{"compound": "FeRh15O24", "space_group": "P1", "method": "r2SCAN+U", "theoretical VBM–CBM gap [eV]": 1.01}
{"compound": "LiPd3H4", "space_group": "Cccm", "system": "(110)-oriented surface", "method": "r2SCAN meta-GGA", "specific surface energy [J/m^2]": 0.85}
{"compound": "MgMnMo3O8", "space_group": "P63mc", "method": "HSE06 hybrid DFT", "remark": "the magnetic order is undecided", "total magnetic moment per atom [Bohr magnetons per atom]": 0.00}
{"compound": "TlNbI3Br2Cl", "space_group": "P1", "system": "(021) surface", "method": "r2SCAN+rVV10", "specific surface energy [J/m^2]": 0.18}
{"compound": "SrSe2", "space_group": "P63/mmc", "method": "TASK", "theoretical E_g,dir^TASK − E_g,fund^TASK [eV]": 0.00}
{"compound": "AgFeGe2O6", "space_group": "C2/c", "method": "r2SCAN+U", "mass density [g/cc]": 5.56, "formation energy ΔE_cp relative to the most competing phases [meV atom⁻¹]": 28}
{"compound": "RbNaAl2Te4", "space_group": "P4/nbm", "method": "r2SCAN+rVV10", "mass density [g/cc]": 4.45, "formation energy ΔE_cp relative to the most competing phases [meV atom⁻¹]": 18, "crystal binding energy relative to isolated atoms [eV per atom]": 3.30}
{"compound": "TiV2O3", "space_group": "P-3m1", "method": "r2SCAN meta-GGA", "bulk modulus K [GPa]": 195}